Calculated properties

When the (001) face of rutile GeO₂ [P4₂/mnm] (4.3 Å thick film) is calculated with DFT (PBE), the conduction band minimum below the vacuum level is 6.18 eV. We ran DFT (LDA) on Se substituting for Cl in CsCl [Pm-3m] (1 in 16) and found that its net μ_spin per cell is 1 μ_B and its largest atomic spin magnetic moment is 0.342 μ_B. When ordered GaHf₀.₅Zr₀.₅P₂F [Imm2] is calculated with r²SCAN+D3(BJ), the E_f is -1.14 eV/atom. We ran HSE06@PBE on the (112̄0) face of rhombohedral perovskite CsGeCl₃ (7.7 Å thick film) and found that its VBM depth below vacuum is 6.41 eV.